Calculations on cubic BZO (-2.4% strain along the [110] axis, no transverse cell relaxation) with DFT-r2SCAN yield a m_h* (harmonic average over directions) of 1.213 m0, an elastic strain energy of 8.995 meV atom⁻¹ and a σ_uniaxial (tensile > 0) of -7.577 GPa.